DFT results

vdW-DF-cx+U gives MgZnO2 (Cmmm) (+1.6% biaxial strain in the (001) plane, other dimensions held) an E_strained − E_unstrained of 3.973 meV per atom and a direction-averaged in-plane stress σip (positive for tension) of 3.570 GPa.
SevenNet-l3i5+D3(BJ) (machine-learned potential) predicts that BaSrTi₂O₆ (Amm2) (ε_biax = -2.4% in the (001) plane) has an E_strained − E_unstrained of 15.55 meV per atom and a direction-averaged in-plane stress σip (positive for tension) of -8.471 GPa.
SevenNet-l3i5 (machine-learned potential) gives a 2D form of V₂S₃Se (under an in-plane biaxial strain of +4%) an E_strained − E_unstrained of 34.69 meV per atom and a mean in-plane 2D stress (positive = tensile) of 4.263 N/m.
PET-OMat-S (machine-learned potential) gives PdCrO₂ (C2/m) (ε_biax = +2% in the (001) plane) (remark: doubtful) an E_strained − E_unstrained of 7.336 meV per atom and a direction-averaged in-plane stress σip (positive for tension) of 4.907 GPa.
SevenNet-l3i5 (machine-learned potential) predicts that a 2D form of ZrSnS₂Se₂ (under an in-plane biaxial strain of +1.2%) has an E_strained − E_unstrained of 2.348 meV per atom and a mean in-plane 2D stress (positive = tensile) of 0.741 N/m.
PET-MAD-S 1.6 (machine-learned potential) gives TiMoP (Pmn2₁) (ε_biax = +1.2% in the (001) plane) an E_strained − E_unstrained of 4.526 meV per atom and a direction-averaged in-plane stress σip (positive for tension) of 4.194 GPa.
MACE-MPA-0 (machine-learned potential) predicts that EuSnN2 (P3m1) (+0.8% biaxial strain in the (0001) plane) has an E_strained − E_unstrained of 0.168 meV per atom and a direction-averaged in-plane stress σip (positive for tension) of 0.223 GPa.
SevenNet-l3i5 (machine-learned potential) gives PdNi₅Al₆ (C2/m) (biaxially strained by +1.5% in the (010) plane, cell otherwise fixed) an E_strained − E_unstrained of 5.513 meV per atom and a direction-averaged in-plane stress σip (positive for tension) of 4.571 GPa.
BLYP predicts that Pb₂SSe (P4/mmm) (+2% [001] uniaxial strain) has an E_strained − E_unstrained of 3.243 meV per atom and a stress along the uniaxial loading direction (positive for tension) of 1.669 GPa.
EAM (force field) gives WMo₃ (P4/mmm) (ε_biax = +0.75% in the (001) plane) an E_strained − E_unstrained of 2.893 meV per atom and a direction-averaged in-plane stress σip (positive for tension) of 3.900 GPa.
PET-OMat-S (machine-learned potential) predicts that Co2Ni2GeSi3 (Pm) (+2.4% biaxial strain in the (001) plane) has an E_strained − E_unstrained of 11.14 meV per atom and a direction-averaged in-plane stress σip (positive for tension) of 5.828 GPa.
PBEsol gives Cd3Se2Te (P3m1) (+3% biaxial strain in the (0001) plane, other dimensions held) an E_strained − E_unstrained of 17.12 meV per atom and a direction-averaged in-plane stress σip (positive for tension) of 2.848 GPa.
PET-MAD-S 1.6 (machine-learned potential) predicts that Cs₂SiF₆ (Fm3̄m) (uniaxial ε_[111] = +2%, ε⊥ = 0) has an E_strained − E_unstrained of 0.723 meV per atom and a stress along the uniaxial loading direction (positive for tension) of 0.607 GPa.
SevenNet-l3i5 (machine-learned potential) predicts that Sr₂HfSnO₆ (I4/m) (-3% [110] uniaxial strain) has an E_strained − E_unstrained of 9.419 meV per atom and a stress along the uniaxial loading direction (positive for tension) of -7.397 GPa.
SevenNet-0 (machine-learned potential) gives Ti₂CuAl (P4/mmm) (shear strain of +3.6% between the [001] and [110] directions) an E_strained − E_unstrained of 2.982 meV per atom and a stress in shear of 1.761 GPa.
MEAM (force field) predicts that L10 CoPd (ε_biax = +2% in the (001) plane) has an E_strained − E_unstrained of 18.20 meV per atom and a direction-averaged in-plane stress σip (positive for tension) of 10.87 GPa.